Calculated properties

| crystal | symmetry | functional | result |
|---|---|---|---|
| Ni2ScTaO6 | R3 | r2SCAN+U | abs(m_spin) on Ni (SOC) 1.67 μB |
| IrZr2CaO8 | Cmmm, #65 | r²SCAN | abs(m_spin) on Ir (SOC) 0.95 μB |